DFT results

According to r2SCAN+rVV10, the (0001) surface of Ir2Si (P-3m1) has a vacuum work function of 4.53 eV.
According to r²SCAN, the (130) surface of LuTa2C3 (Immm) has a vacuum work function of 3.42 eV.
According to r²SCAN, the (113) surface plane of Nb-Ni-Al compound NbNi₆Al (P4/mmm) (spin-restricted) has a vacuum work function of 4.73 eV.
According to r²SCAN, the (001) surface plane of Ta-Pb compound Ta₂Pb (P4/nmm) has a vacuum work function of 4.15 eV.
At the r²SCAN level, the (041) surface plane of Cr₃B₂ (chromium boride) (Cmmm) shows a vacuum work function of 4.94 eV.
According to r2SCAN+rVV10, GaCsC₉Te₂(001) surface (C2/m) has a vacuum work function of 4.31 eV.
At the r²SCAN level, the (101) surface plane of TlSe₂ (thallium selenide) (I4/mcm) shows a vacuum work function of 4.85 eV.
According to PBEsol, the (21-31) surface of CaRh3Zn2 (P6/mmm) has a vacuum work function of 4.27 eV.
According to r²SCAN, the (301) surface of Zr2TiSi2 (P4/mbm) has a vacuum work function of 3.90 eV.
According to r²SCAN, the (001) surface plane of Mn-Ga compound MnGa₂ (P1̄) has a vacuum work function of 4.19 eV.
At the r2SCAN+rVV10 level, the (100) surface plane of Nb₃S₄ (niobium sulfide) (Pnnm) shows a vacuum work function of 3.64 eV.
At the r²SCAN level, the (011̄8) surface plane of Sc-Hf-Ta-Ru compound Sc₂HfTaRu₄ (R3̄m) shows a vacuum work function of 4.22 eV.
At the r²SCAN level, the (101̄1) surface plane of Hf₉Mo₄Ge (hafnium molybdenum germanide) (P6₃/mmc) shows a vacuum work function of 3.84 eV.
At the r²SCAN level, the (100) surface plane of Zr-Pt-Au compound ZrPtAu₂ (Pmmn) shows a vacuum work function of 4.68 eV.
According to r²SCAN, the (131) surface plane of NbNiB (niobium nickel boride) (Cmcm) (spin-restricted) has a vacuum work function of 4.00 eV.
At the r²SCAN level, the (11-22) surface of Ti3O (P-31c) shows a vacuum work function of 3.78 eV.
At the r²SCAN level, the (111) surface plane of Ni₃B (nickel boride) (Pnma) (spin-restricted) shows a vacuum work function of 4.73 eV.
According to r²SCAN, the (130) surface plane of La-Pt-In compound LaPtIn₂ (Cmcm) has a vacuum work function of 3.56 eV.
According to r2SCAN+rVV10, the (015) surface plane of Li-Ba-Sr-Bi compound Li₄Ba₂SrBi₄ (Immm) has a vacuum work function of 3.76 eV.
According to r²SCAN, the (041) surface plane of Fe-Co-Sn compound Fe₂CoSn₃ (Cmmm) has a vacuum work function of 4.30 eV.
According to r²SCAN, the (100) surface plane of Mg-Zn compound Mg₂Zn (Ibam) has a vacuum work function of 3.56 eV.
At the r2SCAN+rVV10 level, Y₂C₂Te(010) surface (Pnma) shows a vacuum work function of 3.58 eV.
According to r²SCAN, the (010) surface of Eu4ZrN4 (C2/c) has a vacuum work function of 2.28 eV.
According to r²SCAN, Ru₈Gd₂KSi₄As₄(001) surface (P4/mmm) has a vacuum work function of 2.72 eV.